- low-density non-crystalline InGaZnO₄ (mass density 5.24 g/cm³), O atom (neighbours Ga at 1.81 Å (which has 4 O), In at 2.06 Å (5 O), In at 2.11 Å (6 O); 2.13 Å from the defect) at an O vacancy (charge +2; the missing O was bonded to 1 In, 1 Ga and 1 Zn; nearest metals Ga at 2.4 Å, In at 2.5 Å, Zn at 2.6 Å, Ga at 2.8 Å and Zn at 3.3 Å), broadened by 1 eV, energy scale aligned to the experimental peak of ZnO: LAK with a full core hole on r2SCAN geometries (remark: not checked against measurements; a learned potential made the glass) peak cross-section of the O K-edge absorption (1st of 3 peaks) 0.99 Mb, peak cross-section of the O K-edge absorption (2nd of 3 peaks) 0.95 Mb, peak cross-section of the O K-edge absorption (3rd of 3 peaks) 0.51 Mb